Computed values

[r2SCAN ΔSCF on r2SCAN+rVV10 geometries] Ir(111), with a quarter layer of O in fcc hollows (2×2), surface Ir atom (bonded to 9 Ir, and to S of the adsorbate; 1.1 Å below the adsorbate-free surface's top heavy atom) beside intact adsorbed BuSH, coverage 0.98 per nm² (remark: its lab check passed, but had no case like this): Ir 4f7/2 XPS peak position on a Fermi-referenced binding-energy scale calibrated with one measured line = 60.49 eV, iridium 4f7/2 core-electron binding energy shift (ΔCEBE) from the same level in the substrate = -0.32 eV, initial-state component of the Ir 4f7/2 binding energy shift with respect to the substrate line = -0.48 eV, final-state (screening) contribution to the Ir 4f7/2 binding energy shift from the substrate line = 0.16 eV